First-principles data

Q: What does LAK give for Mg2CdY3Cu3 [Amm2]?
A: The average DOS within approximately ±0.4 eV of the Fermi level is 0.728 states/eV per atom.

Task: estimate the DFT-LDA result for BaNb7O9 [P4/mmm].
Answer: average DOS within approximately ±0.4 eV of the Fermi level 0.286 states/eV per atom

Q: What does r²SCAN give for Fe substituting for Pt (3-fold site) in Pt2Pd4GeSi2 [P1] (1 in 6)?
A: The energy of substitution is 1.10 eV.

Task: estimate the GGA-PBEsol result for the point defect In_Zn in SrCaZnPAs [Cmc21, orthorhombic] (1 of 6 replaced).
Answer: energy of substitution 1.12 eV